Computed values

At the HSE06 level, a Si-site vacancy close to the SiO2/Si0.5Ge0.5(001) interface with relaxed Si0.5Ge0.5 (1.8 Å into the Si0.5Ge0.5 from interface 2, at a site bonded to 1 Ge + 1 O + 2 Si) (remark: one site in one model; shallow levels aren't counted; the defect moves or rebonds away from this site; includes a wider rearrangement of the stack) shows a stable charge with the Fermi level at the VBM of Si0.5Ge0.5 of 1 e and a stable charge with the Fermi level at the CBM of Si0.5Ge0.5 of -2 e. At the r²SCAN level, V_Ge near the interface of a pseudomorphic Si0.5Ge0.5 epilayer on Si(001) (Si0.5Ge0.5 side of interface 1, d = 7.7 Å, NN = 3 Ge + 1 Si) (remark: one site in one model; shallow levels aren't counted; a nearby site is lower; a lower state of another sort isn't counted; the defect moves or rebonds away from this site) shows a stable charge with the Fermi level at the VBM of Si0.5Ge0.5 of 0.00 e and a stable charge with the Fermi level at the CBM of Si0.5Ge0.5 of -2 e.